First-principles data

- beta-Si3N4 [P63/m], Ge on Si's site next to a vacancy of N, charge -2, spin 1/2, on the N site with 3 Si at a mean 1.74 Å, about Cs symmetry, nucleus: N with 3 Si at 1.71 to 1.78 Å, 3.78 Å from the atom with the most spin, mean of 2 alike: HSE06 ¹⁴N isotropic hyperfine coupling constant 13.9 MHz, ¹⁴N dipolar HFCC A_dip (A∥ = A_iso + 2A_dip) 1.47 MHz, ¹⁴N quadrupole coupling constant e²qQ/h -2.22 MHz, quadrupole asymmetry parameter 0.18, spin-up minus spin-down electron count in the atom's Voronoi cell 0.036 electrons, spin-up minus spin-down s occupation in the atom's PAW sphere 0.005 electrons
- amorphous InGaZnO4 of low density (5.24 g/cm³), Zn atom (bonded to 5 O; 3.95 Å from the defect) at an O vacancy holding one H (charge -1; as H on metal; the missing O was bonded to 2 In, 1 Ga and 1 Zn; nearest metals Zn at 1.8 Å, Ga at 1.9 Å, In at 2.0 Å, In at 2.6 Å and In at 3.8 Å): HSE06 on r2SCAN geometries (remark: such values missed their lab check; a learned potential made the glass; it may ionize in a larger cell; metals trap two of the electrons, and in HSE06 such forms are almost never as stable as charge +1) zinc-67 quadrupolar coupling C_Q 8.8 MHz
- reaction of WOCl4 with HI to form WOCl3I and HCl in the gas phase: transition-state theory with Eckart tunneling on PBE0-D3(BJ)//ωB97X-D3(BJ) (remark: the same calculation in ωB97M-V missed its lab check on rates) common logarithm of the high-pressure limiting rate coefficient in cm³ molecule⁻¹ s⁻¹ at 100 °C -18.8, common logarithm of the high-pressure limiting rate coefficient in cm³ molecule⁻¹ s⁻¹ at 200 °C -17.6, common logarithm of the high-pressure limiting rate coefficient in cm³ molecule⁻¹ s⁻¹ at 300 °C -16.8, common logarithm of the high-pressure limiting rate coefficient in cm³ molecule⁻¹ s⁻¹ at 400 °C -16.2
- Pd_4 cluster adsorbed on Co(0001), lowest-energy geometry found, no chemical reaction with the support: RPBE (remark: the same calculation in r2SCAN+rVV10 missed its lab check) average adatom–adatom binding energy per atom of the cluster, isolated-adatom reference (positive = attractive) 0.17 eV, E_detach (one atom to an isolated adatom) 0.16 eV, E_bind per atom, free-atom reference (positive = stable) 3.01 eV, binding energy relative to separate adsorbed clusters of 2 and 2 atoms (positive if bound) 0.28 eV
- surface reaction SiH2N(C(CH3)(NCH3))(CH3)(ads) → SiHN(C(CH3)(NCH3))(CH3)(ads) + H(ads) on CoSi(100) (Co/Si termination): RPBE//rev-vdW-DF2 (remark: not checked against measurements) reaction energy with each species adsorbed separately 0.34 eV
- SiClOH adspecies on the Si termination of Mo3Si(110): optB88-vdW//rev-vdW-DF2 (remark: the same calculation in rev-vdW-DF2 missed its lab check) formation energy w.r.t. H2O(g) + SiH4(g) + HCl(g) + H2(g) -2.52 eV
- monoclinic HfO2, Co at an interstitial site (Co_{i}), M_tot = 1 μ_B at q = -2, M_tot = 0 μ_B at q = -3: HISS + one-dimensional multiphonon theory with HSE06 coupling (remark: one charge is never the lowest (negative U); may be a broken-symmetry spin state; other routes probably dominate; such values missed their lab check badly, and real capture can be far faster) σn (direct multiphonon, 300 K, q = -2) 4.9e-22 cm²
- aqueous-phase reaction of In(OH)2(NHInF(OH)(H2O))(H2O) with HF to give In(OH)2(NH2)(H2O) and InF2(OH)(H2O), 1 mol dm⁻³ in pure water, undissociated forms, no explicit solvent: PBE0-D3(BJ)/SMD//B3LYP-D4 (remark: checked against only a few measurements; the continuum hydrates HF too weakly) ΔG_rxn at 25 °C -21.8 kJ/mol
- bare WC(0001), ending in W, reaction Ru(EtCp)2 → C14H17Ru* + H* (by C-H scission; Ru(EtCp)2 = bis(ethylcyclopentadienyl)ruthenium) at a full inhibitor layer of aniline (bound by aniline → C6H6N* + ½ H2; 3.4 per nm²), less one molecule per cell,, slab cell with a surface area of 0.88 nm²: optB88-vdW//r2SCAN+rVV10 (remark: not checked against measurements) apparent activation energy relative to the separated reactants -0.74 eV, shift of the transition-state energy by the inhibitor, inhibited less uninhibited surface, each at its best site 1.65 eV, reaction energy before product desorption, relative to the separated reactants -1.74 eV
- hydroxylated monoclinic ZrO2(001) surface (7.5 bridging OH/nm²), surface O atom (bonded to H and 2 Zr, and to Hf of the adsorbate; 0.1 Å above the adsorbate-free surface's top heavy atom) beside the adsorbed product of the step O-H* + HfCl4 → O-HfCl3* + HCl, surface coverage 0.93 nm⁻²: HSE06 ΔSCF on r2SCAN+rVV10 geometries (remark: its lab check passed, but had no case like this; the product may have lower forms) O 1s core ionization energy (relative to the vacuum level of the surface with no adsorbate, calibrated using one experimental peak) 537.30 eV, O 1s binding energy shift relative to the substrate peak 2.25 eV
- gas-phase protolysis Rh(acac)(cod) + CH3OH → Rh(CH3O)(cod) + Hacac, Hacac: acetylacetone (enol), acac: acetylacetonate, cod: 1,5-cyclooctadiene: ωB97X-D3(BJ) distance between the newly bonded Rh and O atoms in the first product 1.97 Å, Mayer's bond order for the new rhodium-oxygen bond in the first-listed product 0.61, partial atomic charge (Hirshfeld) on Rh in product 1 0.34 e, H-O distance (new bond, second product) 1.01 Å, H-O Mayer BO (bond formed, product 2) 0.86
- reaction Ti(N(CH3)2)2(Cp)* → Ti(N(CH3)2)2* + (Cp)* on N/Ti-terminated TiN(100): r2SCAN+rVV10//rev-vdW-DF2 (remark: the same calculation in rev-vdW-DF2 missed its lab check; DFT didn't follow the whole path) activation energy from the adsorbed reactant 1.19 eV
- α-cristobalite SiO2(101) surface with 4.9 single silanol groups per nm², S atom (in a molecule with no bond to the surface; bonded to H and C; accepting an H bond from O) of intact adsorbed BuSH, surface coverage 0.61 nm⁻²: HSE06 ΔSCF on r2SCAN+rVV10 geometries (remark: not checked against measurements) core-level S 2p3/2 binding-energy shift (relative to S bonded to H and C in gaseous BuSH) -0.04 eV
- the reaction CH2CHCHCH2O* → CH2CHCCH2O* + H* on Ru(10-11): optB88-vdW//rev-vdW-DF2 (remark: the same calculation in rev-vdW-DF2 missed its lab check) activation energy from the adsorbed reactant 0.19 eV
- Ge–O bond cleavage in GeF3-OSiH3 (a cluster model of SiGe oxide) by aqueous OH⁻, plus 3 explicit H2O, etchant conc. 1 M, proceeding associatively: LC-ωPBE-D3(BJ)/SMD//B3LYP-D4 (remark: this method missed its lab check) ΔG of the reactant complex vs. separated reactants (25 °C) 42.0 kJ/mol, ΔG of the first intermediate (adduct) vs. separated reactants at 25 °C -111.6 kJ/mol, ΔG(separated reactants → transition state 2) for forming the Ge–O bond at 25 °C -98.0 kJ/mol, relative Gibbs energy of the adduct INT2 (25 °C, separated reactants as zero) -113.2 kJ/mol, free energy at 25 °C of the third activated complex (2 hydrogen transfers) with the separated reactants taken as zero -83.1 kJ/mol, G_rel of the 3rd intermediate (adduct, T = 25 °C, zero at isolated reactants) -96.1 kJ/mol
- bare W(110), reaction Mo(CO)6 → Mo(CO)5* + CO* at a full inhibitor layer of acetic acid (bound by AcOH → C2H3O2* + ½ H2; 7.4 per nm²), 1.48 nm² cell, gas at 10 Pa: transition-state theory on optB88-vdW//r2SCAN+rVV10 (remark: not checked against measurements; a structure isn't fully relaxed; from a constrained structure, not a true saddle; the final products' energy is unknown; the inhibitors move aside, over an unknown barrier; with estimated vibrations) log10(net TOF / s⁻¹) at 150 °C, without competing reactions -72.1, log10(net TOF / s⁻¹) at 250 °C, without competing reactions -58.8, log10(net TOF / s⁻¹) at 350 °C, without competing reactions -49.8